When F trapped at a vacancy of Hf in HfC (Fm-3m) (F next to 5 Hf and 1 C, host C displaced off the lattice sites) is calculated with PBEsol on rescaled r2SCAN geometries (remark: not checked against measurements; the lone vacancy reconstructs, with host C displaced off the lattice sites), the interstitial F–vacancy binding energy without zero-point correction (positive = attractive) is 5.23 eV and the zero-point-corrected vacancy binding energy E_bind of interstitial F (ZPE from r2SCAN, positive when binding is favorable) is 5.24 eV.